{"formula": "orthorhombic AlCoIrTa", "sg": "Pmmm", "case": "using the TaRuIrAl cell parameters", "xc": "PBEsol+DMFT", "largest paramagnetic-state d-shell local moment at long times [Bohr magnetons]": 0.673, "largest instantaneous d-electron local moment [Bohr magnetons]": 1.528, "quasiparticle mass renormalisation": 1.872}
{"formula": "hexagonal close-packed rhodium metal", "case": "P = 12 GPa", "xc": "PBEsol+DMFT", "largest paramagnetic-state d-shell local moment at long times [Bohr magnetons]": 0.145, "largest instantaneous d-electron local moment [Bohr magnetons]": 1.323, "quasiparticle mass renormalisation": 1.229}